Simulation summary

- H2O adsorbed on the chlorine-terminated Si0.5Ge0.5(100) surface with a (2×1) dimer reconstruction and a single Cl on each dimer atom, molecular adsorption, coverage 0.82 nm⁻²: r2SCAN+rVV10 (remark: one random arrangement of the alloy) shortest hydrogen bond (O-H···Cl, from the adsorbate's H to the acceptor) 2.27 Å, largest change in O-H bond length on adsorption 0.010 Å
- alpha-Si3N4 (space group P31c), Al on Si's site, on the 6c site with 4 N neighbours at a mean 1.73 Å: DFT-HSE06 (remark: a further charge may be stable; not checked against measurements) highest stable charge 0.00 e, lowest stable charge -1 e
- InGaZnO4 (amorphous, low density, 5.53 g/cm³), O atom (neighbours Ga at 1.80 Å (which has 3 O), Zn at 1.98 Å (4 O), In at 2.20 Å (4 O); 2.89 Å from the defect) at an O vacancy holding one H (charge 0; as H on metal; the missing O was bonded to 1 In, 2 Ga and 1 Zn; nearest metals Ga at 1.8 Å, In at 2.5 Å, Ga at 2.6 Å, Zn at 2.6 Å and Zn at 3.3 Å): DFT-r2SCAN (remark: a learned potential made the glass; it may ionize in a larger cell; this form is never the stable one in HSE06) net s spin on the atom (in its PAW sphere) 0.005 electrons, net p spin on the atom (in its PAW sphere) 0.050 electrons
- slab model of the antipolar orthorhombic Pbca Hf0.5Zr0.5O2 (001) surface (free-standing, 6 cation layers), 2 H2O adsorbed on each side of the slab per 53 Å² cell, Hf and Zr on alternating planes, indexed to a 10.0 × 5.2 × 5.1 Å bulk cell: PBEsol on r2SCAN+rVV10 geometries (remark: not checked against measurements) energy relative to the bulk monoclinic (P21/c) phase and free H2O at 0 K 164.6 meV per cation, energy of the crystal that it was cut from relative to the bulk monoclinic (P21/c) phase 41.1 meV per cation
- splitting of CHCHCC* into co-products C2H2* and C2* on the (111) face of molybdenum: rev-vdW-DF2 C-C distance in the transition state (breaking bond) 1.86 Å, magnitude of the transition state's imaginary frequency (rigid slab) 368 cm-1, net Bader charge on the adsorbate in the transition state -2.27 e, zero-point correction to the forward barrier -0.07 eV
- zinc oxide (space group P6_3mc, No. 186), B4 structure, tensile axis ∥ [10-10], uniaxial stress state: DFT-r2SCAN transverse strain (perpendicular to the load and to [-12-10], at 1% tensile strain) -0.3 %, transverse strain (perpendicular to the load and to [-12-10], at 2.5% tensile strain) -0.7 %, transverse strain (perpendicular to the load and to [-12-10], at 5% tensile strain) -1.6 %, transverse strain (perpendicular to the load and to [-12-10], at 7.5% tensile strain) -2.7 %, transverse strain (perpendicular to the load and to [-12-10], at 10% tensile strain) -4.0 %, transverse strain (perpendicular to the load and to [-12-10], at 12.5% tensile strain) -5.7 %
- gas-phase reaction La(NHMe)3 → LaH(NHMe)2 + HN=CH2: r2SCAN-D4//PBE0-D3(BJ) (remark: not checked against measurements; the saddle lies below the separated products) activation enthalpy at 298 K (one step) 130.4 kJ/mol
- electron-impact dissociative attachment of OsOCl gas forming OsO and Cl⁻: PBE0-D3(BJ)//ωB97X-D3(BJ) (remark: not checked against measurements; a ground state's spin is unsure; lacks the spin-orbit correction) thermochemical threshold energy at 0 K 0.93 eV
- 2H-tungsten diselenide (space group P6_3/mmc, No. 194), H_i–H_i complex, 2H polytype, at the measured lattice, charge 0, Ci but nearly C2h symmetry, atom: one of the defect's two H, with 1 H as neighbours: DFT-r2SCAN single-atom (Einstein) wavenumber (stiffest axis, with all other atoms held) 2973 cm-1, single-atom (Einstein) wavenumber (middle axis, with all other atoms held) 569 cm-1, single-atom (Einstein) wavenumber (softest axis, with all other atoms held) 442 cm-1
- Si28B6P4O75 glass (a borophosphosilicate with Si, B and P in the atomic proportions 14:3:2), reaction B-O + NH3 → B-NH2 + H-O of one molecule with one B-O bond, for cleavage of one typical 1.35 Å bond between the B under attack (bound to 3 O) and the departing O (bound to 1 B and 1 Si, bond angle 149°): rev-vdW-DF2 on r2SCAN+rVV10 geometries (remark: the same calculation in r2SCAN+rVV10 missed its lab check on reaction energies; the glass is a bond-switching model) reaction energy (from the free gas and the empty glass, negative if favourable) 0.27 eV
- clean (110)-oriented NiAl surface, Cl atom (in ClSn; bonded to Sn, and to Al of the surface) of reacted SnCl4 (split into Cl3Sn (on Al and Ni) and Cl (on Al and Ni)), adsorption density 1.08 nm⁻²: r2SCAN ΔSCF on r2SCAN+rVV10 geometries (remark: not checked against measurements; other products may be lower) core-level Cl 2p3/2 binding-energy shift (relative to Cl bonded to Sn in gaseous SnCl4, after adding the adsorbate-free surface's work function) -3.06 eV, initial-state part of the Cl 2p3/2 shift (relative to Cl bonded to Sn in gaseous SnCl4, after adding the adsorbate-free surface's work function) -0.48 eV, final-state (screening) part of the Cl 2p3/2 shift (relative to Cl bonded to Sn in gaseous SnCl4, after adding the adsorbate-free surface's work function) -2.58 eV
- single Ru atom on freestanding 1T-TiS2 monolayer with one S vacancy in the top S layer: RPBE on r2SCAN+rVV10 geometries (remark: not checked against measurements; a lower state that displaces an atom of the sheet isn't counted) barrier to pass through the sheet from its deepest site 1.54 eV
- Co(cyclo[CCHCHCHCH])(CO)2 adsorbed on Si-terminated CoSi2(111) precovered with 1.3 Co(Cp) per nm², surface cell area 1.49 nm²: r2SCAN+rVV10//rev-vdW-DF2 (remark: the same calculation in rev-vdW-DF2 missed its lab check on clean surfaces) formation energy (against Co(s), CH4(g), H2O(g) and H2(g)) 10.02 eV
- gaseous CoOF2, name: difluorooxocobalt: B2GP-PLYP-D3(BJ)//ωB97X-D3(BJ) (remark: the doublet is spin-contaminated, so the true gap may differ much) electronic energy of the doublet relative to the quartet 1.88 eV
- amorphous In-Ga-Zn oxide (In:Ga:Zn = 2:2:1), In atom (bonded to 5 O at 2.00 to 2.29 Å), defect-free, quenched sample 7: LAK on r2SCAN geometries (remark: such values missed their lab check, which had only other elements; a learned potential made the glass) quadrupole coupling C_Q of ¹¹⁵In -400 MHz
- silicon nitride wet-etch step in which aqueous H3O⁺ breaks the Si-N bond of the model cluster Si(NHSiH3)(NH2)2-NH2 by acid hydrolysis, 3 extra explicit H2O, [etchant] = 1 M, associative pathway: ωB97M-V/C-PCM//B3LYP-D4 (remark: this method missed its lab check; the change with temperature is unreliable; ωB97M-V's Si-N barriers are far below those from measured etch rates) log10 of the Eyring rate per bond in s⁻¹ (80 °C, 1 mol/L of etchant) 8.3, log10 of the Eyring rate per bond in s⁻¹ (160 °C, 1 mol/L of etchant) 8.7
- zircon (ZrSiO4), Nb_Si center: DFT-HSE06 distance from the Nb atom to its nearest neighbour, O (charge +1) 1.80 Å, displacement of the Nb atom from the lattice site (charge +1) 0.00 Å, distance from the Nb atom to its nearest neighbour, O (charge 0) 1.86 Å, displacement of the Nb atom from the lattice site (charge 0) 0.00 Å, distance from the Nb atom to its nearest neighbour, O (charge -1) 1.92 Å, displacement of the Nb atom from the lattice site (charge -1) 0.00 Å
- monoclinic hafnium oxide, Vac_O–Mg_Hf complex, charge -1, spin 1/2, on the O site with 3 Hf at a mean 2.08 Å, about C1 symmetry, nucleus: Mg with 6 O at 2.03 to 2.33 Å, part of the defect, 4.15 Å from the atom with the most spin: r2SCAN on HSE06 geometries quadrupole coupling eQVzz/h of ²⁵Mg 7.83 MHz, net spin on the atom (in its Voronoi cell) 0.064 electrons
- Σ9 (221)[1-10] symmetric tilt grain boundary in rock-salt TaC: RPBE (remark: not checked against measurements) work of separation 4.29 J/m²
- a single Cu adatom at a B step (with a triangular microfacet), with Si in every second site of its edge, of Cu(111): transition-state theory on r2SCAN+rVV10 (remark: this method missed its lab check on barriers; the added element's arrangement is assumed) rate per path of hopping on the terrace (25 °C) 2.8e+10 s⁻¹, rate per path of hopping on the terrace (100 °C) 6.8e+10 s⁻¹
- electron-attachment-induced fragmentation of vapor-phase ZrH2F2 into ZrH2F⁻ and neutral F: CCSD(T)//ωB97X-D3(BJ) (remark: not checked against measurements; a ground state's spin is unsure) thermochemical threshold energy at 0 K 6.23 eV
- Ge-substituted rutile TiO2 (6 Ge_Ti per 8-f.u. cell), one quasi-random cell, stress-free, space group Imm2, the ideal rutile cell's axes a ≤ b, single domain at 0 K and fixed strain: DFT (LDA) (remark: the same calculation in r2SCAN+rVV10 missed its lab check; a very soft mode makes the permittivity uncertain along one axis; functionals disagree over twofold along one direction; undoped rutile TiO2 comes out much too soft) mean static permittivity 54.6, static permittivity along a 73.0, static permittivity along b 73.0, static permittivity along c 17.8
- gaseous TaEt, name: ethyltantalum: PBE0-D3(BJ)//ωB97X-D3(BJ) (remark: the singlet is spin-contaminated, so the true gap is probably about twice this) electronic energy of the singlet relative to the triplet 0.23 eV
- C2H4/Ir(111), surface cell area 1.03 nm²: r2SCAN+rVV10//rev-vdW-DF2 mean adsorption energy per adsorbate (negative if bound) (6.8 per nm²) -1.27 eV
- Ti7Br16 (space group Pnnm): r2SCAN+rVV10//rev-vdW-DF2 (remark: not checked against measurements; has imaginary modes; open d shells are described poorly without a U) harmonic free energy of formation at 200 °C (from solid Ti and Br2 gas at 1 bar) -1.323 eV/atom, harmonic free energy of formation at 300 °C (from solid Ti and Br2 gas at 1 bar) -1.266 eV/atom, harmonic free energy of formation at 400 °C (from solid Ti and Br2 gas at 1 bar) -1.210 eV/atom
- zinc-blende silicon carbide, Vac_C–O_C complex, 3C polytype, charge +1, spin 1/2, about Cs symmetry, nucleus: C with 4 Si at 1.86 to 1.91 Å, 1.88 Å from the atom with the most spin, mean of 2 alike: PBEsol on HSE06 geometries isotropic ¹³C hyperfine coupling a 15.9 MHz, axial ¹³C hyperfine coupling b (A∥ = a + 2b) 1.87 MHz, net spin on the atom (in its Voronoi cell) 0.020 electrons
- a-InGaZnO (In:Ga:Zn = 1:1:4), O atom (bonded to 1 In, 1 Ga and 2 Zn; 2.83 Å from the defect) at interstitial H (charge +1; as a hydroxyl; nearest metals Zn at 2.5 Å, Zn at 2.5 Å, In at 2.6 Å, Zn at 2.7 Å and In at 2.7 Å): HSE06 on r2SCAN geometries (remark: such values missed their lab check; a learned potential made the glass; includes a lasting rearrangement of the glass) quadrupole coupling C_Q of ¹⁷O 2.85 MHz
- the product complex of the gas-phase ligand exchange MoO2Br2 + Al(C2H5)3 → MoO2(C2H5)Br + Al(C2H5)2Br, singlet: PW6B95-D3(BJ)//ωB97X-D3(BJ) (remark: not checked against measurements) enthalpy at 298 K relative to the separated reactants -175.8 kJ/mol
- 3C-SiC (F-43m) with Sn on 3.12% of the Si sites (1.5×10²¹ cm⁻³), periodic array of neutral dopants, at the undoped r2SCAN lattice, no spin-orbit coupling: TASK on r2SCAN geometries (remark: not checked against measurements) calculated band gap of the undoped host 1.990 eV, calculated gap between the doped cell's filled and empty bands (at the sampled k-points) 1.988 eV
- the gas-phase protolysis SiF4 + HI → SiF3I + HF: transition-state theory with Eckart tunneling on PBE0-D3(BJ)//ωB97X-D3(BJ) (remark: the same calculation in ωB97M-V missed its lab check on rates) log10 of the rate constant in cm³ molecule⁻¹ s⁻¹ (100 °C, high-pressure limit) -35.4, log10 of the rate constant in cm³ molecule⁻¹ s⁻¹ (200 °C, high-pressure limit) -30.5, log10 of the rate constant in cm³ molecule⁻¹ s⁻¹ (300 °C, high-pressure limit) -27.3, log10 of the rate constant in cm³ molecule⁻¹ s⁻¹ (400 °C, high-pressure limit) -25.0
- reaction Co(acac)3(g) + SiH3N(CH3)2(g) → CoSi(s) + 2 CH2CCHCCH(g) + HCN(g) + 6 CO(g) + 21/2 H2(g), acac: acetylacetonate: rev-vdW-DF2 (remark: this method missed its lab check, putting depositions too far uphill) electronic reaction energy 19.47 eV, reaction free energy with each gas at 1 bar (200 °C) 4.64 eV, reaction free energy with each gas at 1 bar (300 °C) 2.11 eV, reaction free energy with each gas at 1 bar (400 °C) -0.43 eV
- gas-phase reaction BMe2(OMe) → BMe(OMe) + Me: CCSD(T)//PBE0-D3(BJ) (remark: not checked against measurements) bond dissociation enthalpy at 298 K 425.3 kJ/mol